Computed values

crystal  space group  functional  result  experiment
rhombohedral NbZr3C4  R-3m  r2SCAN, quasi-harmonic to first order  mean linear thermal expansion coefficient at 300 K from r2SCAN 6.2 ppm/°C; linear thermal expansivity α averaged from 300 K to 1000 K using the r2SCAN meta-GGA 7.3 ppm/°C; average Grüneisen parameter at 300 K (r2SCAN) 1.83; r2SCAN thermal pressure coefficient at 300 K 4.58 MPa/K  -
rhombohedral YLiS2  R-3m  r2SCAN+rVV10, quasi-harmonic to first order  mean linear thermal expansion coefficient at 300 K from r2SCAN 21.9 ppm/°C; average Grüneisen parameter at 300 K (r2SCAN) 1.77; r2SCAN thermal pressure coefficient at 300 K 3.31 MPa/K  -
AlSb  F-43m  r2SCAN+rVV10, quasi-harmonic to first order  mean linear thermal expansion coefficient at 300 K from r2SCAN 4.3 ppm/°C; linear thermal expansivity α averaged from 300 K to 1000 K using the r2SCAN meta-GGA 4.9 ppm/°C; average Grüneisen parameter at 300 K (r2SCAN) 0.57; r2SCAN thermal pressure coefficient at 300 K 0.73 MPa/K  linear thermal expansion coefficient = 3.7 10⁻⁶/K (zincblende, 300 K), Grüneisen parameter = 0.6 (high-temperature value, thermal expansion)